Simulation summary

A neutral vacant O site (Va_{O}) in triclinic SrMo2O11Se2 (No. 2) (O-rich chemical potentials, position 2i, (x, y, z) = (0.17, 0.48, 0.34)) was studied in r²SCAN+rVV10, where its ΔEf without atomic relaxation equals 2.82 eV and its net moment change equals 0.0 μ_B.